Simulation summary

## a-InGaZnO₄ (cooling rate 270 K/ps), O atom (bonded to 2 Ga and 1 Zn; 3.47 Å from the defect) at an O vacancy (charge 0; the missing O was bonded to 2 In, 1 Ga and 1 Zn; nearest metals Ga at 1.6 Å, In at 1.9 Å, Zn at 2.0 Å, In at 2.3 Å and In at 3.6 Å)
r²SCAN results
remark: such values missed their lab check; a learned potential made the glass
quadrupole coupling C_Q of ¹⁷O: 5.29 MHz
field-gradient asymmetry η: 0.17

## In-Ga-Zn oxide (amorphous, 2:1:2 metal atomic ratio), O atom (bonded to 2 In and 2 Zn; 2.95 Å from the defect) at an O vacancy (charge 0; the missing O was bonded to 2 Ga and 1 Zn; nearest metals Ga at 1.4 Å, Ga at 1.7 Å, Zn at 2.0 Å, Zn at 3.0 Å and In at 3.2 Å)
r²SCAN results
remark: such values missed their lab check; a learned potential made the glass
quadrupole coupling C_Q of ¹⁷O: -3.55 MHz
field-gradient asymmetry η: 0.49

## amorphous In-Ga-Zn oxide (In:Ga:Zn = 4:2:3), O atom (bonded to 2 In and 2 Zn; 3.68 Å from the defect) at interstitial H (charge -1; as a hydroxyl; nearest metals Zn at 2.3 Å, Ga at 2.5 Å, Zn at 2.6 Å, In at 2.8 Å and Zn at 2.9 Å)
HSE06 on r²SCAN geometries results
remark: such values missed their lab check; a learned potential made the glass; it may ionize in a larger cell; metals trap two of the electrons, and in HSE06 such forms are almost never as stable as charge +1; includes a lasting rearrangement of the glass
quadrupole coupling C_Q of ¹⁷O: -0.96 MHz

## amorphous In-Ga-Zn oxide (In:Ga:Zn = 5:1:6), O atom (bonded to 1 In and 2 Zn; 2.72 Å from the defect) at interstitial H (charge -1; as H on metal; nearest metals Zn at 1.7 Å, Zn at 1.7 Å, Ga at 2.8 Å, Zn at 3.0 Å and In at 3.1 Å)
r²SCAN results
remark: such values missed their lab check; a learned potential made the glass; usually not the lowest form at this charge
quadrupole coupling C_Q of ¹⁷O: 3.73 MHz
field-gradient asymmetry η: 0.56

## In-Ga-Zn oxide (amorphous, 1:1:4 metal atomic ratio), O atom (bonded to 4 Zn; 3.21 Å from the defect) at an O vacancy holding one H (charge +1; as H on metal; the missing O was bonded to 1 In, 1 Ga and 2 Zn; nearest metals Ga at 1.9 Å, Zn at 2.0 Å, In at 2.5 Å, Zn at 2.6 Å and Zn at 3.3 Å)
LAK on r²SCAN geometries results
remark: such values missed their lab check; a learned potential made the glass
quadrupole coupling C_Q of ¹⁷O: -2.37 MHz

## In-Ga-Zn oxide (amorphous, 1:3:6 metal atomic ratio), O atom (bonded to 1 In, 1 Ga and 1 Zn; 3.08 Å from the defect) at an O vacancy holding one H (charge +1; as H on metal; the missing O was bonded to 1 In, 1 Ga and 2 Zn; nearest metals Ga at 1.9 Å, Zn at 2.0 Å, Zn at 2.4 Å, In at 2.8 Å and Zn at 3.6 Å)
LAK on r²SCAN geometries results
remark: such values missed their lab check; a learned potential made the glass
quadrupole coupling C_Q of ¹⁷O: 4.09 MHz

## amorphous In-Ga-Zn oxide (In:Ga:Zn = 2:2:1), O atom (bonded to 2 In and 1 Ga; 2.80 Å from the defect) at interstitial H (charge -1; as H on metal; nearest metals In at 1.8 Å, Ga at 2.7 Å, In at 2.9 Å, Ga at 3.3 Å and Ga at 3.7 Å)
r²SCAN results
remark: such values missed their lab check; a learned potential made the glass; usually not the lowest form at this charge; includes a lasting rearrangement of the glass
quadrupole coupling C_Q of ¹⁷O: 4.36 MHz
field-gradient asymmetry η: 0.44

## In-Ga-Zn oxide (amorphous, 4:1:1 metal atomic ratio), O atom (bonded to 3 In and 1 Ga; 3.52 Å from the defect) at interstitial H (charge -1; as H on metal; nearest metals Zn at 1.8 Å, In at 1.8 Å, In at 2.8 Å, Ga at 2.9 Å and In at 3.0 Å)
r²SCAN results
remark: such values missed their lab check; a learned potential made the glass; usually not the lowest form at this charge
quadrupole coupling C_Q of ¹⁷O: 3.99 MHz
field-gradient asymmetry η: 0.32